Simulation summary

| Formula | Space group | Case | Method | Result |
|---|---|---|---|---|
| TiRhP | #157 | neutral Ti antisite on the Rh site, 27-atom simulation cell, with respect to the elemental phases | DFT-r2SCAN | defect formation energy 0.25 eV |
| BaCaZn | #107 | - | DFT-HSE06 | mean density of states in a window of roughly ±0.2 eV centred on EF 0.867 states/eV per atom; average Fermi velocity 3.925 10⁵ m/s |